Calculations on Ge₄Si (Imma, #74) (-2.25% biaxial strain in the (010) plane) with PET-MAD-S 1.6 (machine-learned potential) yield a volume per atom of 21.6 Å³/atom.
With PBE+D3(BJ), we obtain for In3GaSe3S (P3m1) (-2% biaxial strain in the (0001) plane) an out-of-plane strain normal to (0001) of 1.183 %.
With rev-vdW-DF2, we obtain for MoSeTe (P-6m2, #187) a bulk modulus K of 45 GPa.
With GGA-PBE, we obtain for ZrTiO₄ (P2/c, #13) (-1% biaxial strain in the (010) plane) (remark: doubtful) an orientationally averaged effective hole mass (harmonic average) of 1.694 m0.
With PET-OMat-S (machine-learned potential), we obtain for In₇GaPSb₇ (Cm, #8) a VRH shear modulus G of 20.57 GPa and an E_VRH of 52.47 GPa.
With GGA-PBEsol, we obtain for Ba3ZrTi2O9 (P4mm) (+1.5% biaxial strain in the (001) plane) a volume per atom of 13.5 Å³/atom.
With BLYP, we obtain for RuPtNi₂Si₄ (Pm, #6) (remark: doubtful: it relaxed to a cell whose proportions differ from the given one's by over 8%) an electronic DOS in a window of about ±0.2 eV centered on the Fermi energy of 0.417 states/eV per atom.
Calculations on a nanosheet of SnSe (+4.5% biaxial strain in its plane) with GGA-PBE yield a strain energy of 23.23 meV/atom and a mean in-plane 2D stress (positive = tensile) of 1.463 N/m.
Calculations on CrN (I4/mmm, #139) (at 10 GPa) with GGA-PBE (remark: doubtful) yield an electronic DOS in a window of about ±0.4 eV centered on the Fermi energy of 0.565 states/eV per atom.
Calculations on Pb₂ZrSnO₆ (R3m, #160) with PW91 yield an E_f of -2.06 eV/atom.
With GGA-PBEsol, we obtain for BaSe3 (P-421m) (+1.5% uniaxial strain along [100]) a strain energy of 0.654 meV/atom and a σ_uniaxial (tensile > 0) of 0.528 GPa.
With GGA-PBE, we obtain for HfSnSi₂O₈ (I-4m2, #119) an E_f of -2.58 eV/atom.
Calculations on PbZnSiS4 (R3m) (at 1.5 GPa) with PBE+D3(BJ) yield a lattice constant a of 3.513 Å, a lattice parameter c of 41.64 Å, a mass per unit volume of 4.800 g cm⁻³, a mean nearest-neighbor separation of 2.404 Å, a shortest Pb–neighbor distance in the first coordination shell of 2.618 Å and a largest Pb–ligand distance in the first coordination shell of 2.618 Å.
Calculations on TaOTe (Pmn2₁, #31) (on the lattice of TaOSe) with GGA-PBE yield a calculated E_g of 0.00 eV.
Calculations on AuCuSn₂ (P-3m1, #164) (-0.8% biaxial strain in the (10-10) plane) with GGA-PBEsol yield an electronic DOS in a window of about ±0.2 eV centered on the Fermi energy of 0.317 states/eV per atom, a mean Fermi speed of 11.60 10⁵ m/s, a strain energy of 0.665 meV/atom and a mean in-plane normal stress in the tension-positive convention of -0.696 GPa.
With r²SCAN, we obtain for Ag (Im-3m) an electronic DOS in a window of about ±0.2 eV centered on the Fermi energy of 0.271 states/eV per atom, a mean Fermi speed of 14.44 10⁵ m/s and a total energy with respect to the R-3m structure of 28.12 meV/atom.